DFT results

BeMgCd$_2$TeSe$_3$ in No. 8 / PBEsol / ΔH$_f$: -0.66 eV/atom
MgCd$_4$Te$_5$ in No. 119 / HSE06 / computed minimum direct band gap: 1.796 eV
Fr$_2$KBiH$_2$F$_4$ in No. 139 / r²SCAN+D4 / volume per atom: 22.2 Å³ per atom
Mo$_4$Se$_3$ in No. 166, fixed Bi$_4$Se$_3$ cell / HSE06 / largest local magnetic moment (spin contribution): 2.739 μ_B
L12 VPd$_3$, ε_[111] = +2.25%, uniaxial / HSE06 (remark: not the ground state; doubtful; without LO-TO splitting) / maximum zone-center phonon frequency (no LO-TO splitting): 200 cm⁻¹
Pt$_5$AlGa in No. 123 / PET-OMat-S (machine-learned potential) (remark: without LO-TO splitting) / maximum zone-center phonon frequency (no LO-TO splitting): 233 cm⁻¹
ScInC in R-3m, on the lattice of ScInO / PBEsol / density of electronic states g(E) within roughly 0.2 eV on either side of the Fermi level: 0.469 states/eV per atom / orientationally averaged unscreened plasma frequency: 4.773 eV / free-carrier plasma energy in the ab plane: 5.217 eV / intraband plasma frequency ω$_p$ (E ∥ c): 3.730 eV / direction-averaged ρλ: 13.23 10⁻¹⁶ Ω m² / ρ$_{0λ}$ within the basal plane: 11.22 10⁻¹⁶ Ω m²
LuVN2 in P63/mmc, on the lattice of LuNbN2 / LDA (remark: doubtful: the gap is so narrow that the bands may be crossed or inverted) / computed minimum direct band gap: 0.193 eV